Computed values

Formula & Symmetry & System & Theory & Result \\
\hline
AgCu₂AsSe₄ & I4̄2m, #121 & (1 0 2) surface plane & r2SCAN & r2SCAN-calculated hydrogen adsorption energy ΔE_H -0.46 eV; r2SCAN-calculated chlorine adsorption energy ΔE_Cl -0.02 eV; r2SCAN adsorption energy of H relative to that of Cl -0.44 eV \\
Ba₂Nb₅O₉ & P4/mmm, #123 & (0 0 1) surface plane & r2SCAN & r2SCAN-calculated hydrogen adsorption energy ΔE_H 0.03 eV \\
Zr₂ZnN & Cmcm, #63 & (0 1 0) surface plane, slab: large & r2SCAN & r2SCAN-calculated hydrogen adsorption energy ΔE_H -0.83 eV \\
Cu6Sn5 & C2/c & (112) surface, slab: large & r2SCAN & r2SCAN-calculated hydrogen adsorption energy ΔE_H -0.10 eV; r2SCAN-calculated oxygen adsorption energy ΔE_O 0.82 eV; r2SCAN adsorption energy of H relative to that of O -0.92 eV \\
NaCl-type LaS & - & (1 0 0) surface plane & r2SCAN & r2SCAN-calculated hydrogen adsorption energy ΔE_H 0.12 eV \\
Pd₂₁Ge₈ & I4₁/a, #88 & (1 0 1) surface plane & r2SCAN & r2SCAN-calculated hydrogen adsorption energy ΔE_H -0.45 eV; *CO adsorption energy ΔE from r2SCAN -1.592 eV; r2SCAN adsorption energy of H relative to that of CO 1.14 eV \\
TiCr5 & Cmmm & (010) surface & r2SCAN & r2SCAN-calculated hydrogen adsorption energy ΔE_H -1.16 eV; r2SCAN-calculated nitrogen adsorption energy ΔE_N -2.43 eV; r2SCAN adsorption energy of H relative to that of N 1.27 eV \\
CuAsTe & Pnma, #62 & (0 1 1) surface plane, slab: large & r2SCAN & r2SCAN-calculated hydrogen adsorption energy ΔE_H -0.15 eV; r2SCAN-calculated sulfur adsorption energy ΔE_S 0.14 eV; r2SCAN adsorption energy of H relative to that of S -0.29 eV \\
HoRh2 & Fd-3m & (311) surface & r2SCAN & r2SCAN-calculated hydrogen adsorption energy ΔE_H -0.97 eV; r2SCAN-calculated sulfur adsorption energy ΔE_S -3.466 eV; r2SCAN adsorption energy of H relative to that of S 2.50 eV \\
Zr₃TaN₄ & R3̄m, #166 & (011̄8) surface plane & r2SCAN & r2SCAN-calculated hydrogen adsorption energy ΔE_H -0.47 eV; *OH adsorption energy ΔE from r2SCAN -1.69 eV; r2SCAN adsorption energy of H relative to that of OH 1.22 eV \\
MnCo₃Ga₂ & P4/nmm, #129 & (1 0 0) surface plane, slab: large & r2SCAN & r2SCAN-calculated hydrogen adsorption energy ΔE_H -0.95 eV; r2SCAN-calculated sulfur adsorption energy ΔE_S -2.50 eV; r2SCAN adsorption energy of H relative to that of S 1.55 eV \\
NbAuAl₂ & P4/mmm, #123 & (0 0 1) surface plane, slab: large & r2SCAN & r2SCAN-calculated hydrogen adsorption energy ΔE_H 0.05 eV \\